DFT results

Q: What does GGA-PBE give for the (11-20) surface of GaTaC2 (R3m) (3.4 Å film)?
A: The E_vac − E_CBM is 3.39 eV.

Q: What does GGA-PBE give for Mo substituting for W in a sheet of WTe2 (1 in 12)?
A: The E_vac − E_CBM is 3.50 eV.